First-principles data

Ta2Si (Pnma) was studied in r2SCAN meta-GGA, where its density equals 13.30 g/cm³, its energy above competing phases equals 29 meV/atom, its cohesive energy equals 7.44 eV/atom and its states at Fermi level equals 0.31 per eV per atom. In experiments on Ta2Si (I4/mcm), the density is 13.54 g/cm³ (X-ray).

Within r2SCAN meta-GGA, Ba3Ti2O6 (I4/mmm) is found to have an elongation of the equilibrium shape of 1, a flatness of the equilibrium shape of 2.115, a share of the equilibrium shape on its main form of face of 48 %, a mean surface energy of the equilibrium shape of 0.59 J/m², a formation energy of a 5 nm particle of -3.011 eV per atom and a sphericity of the equilibrium shape of 0.84.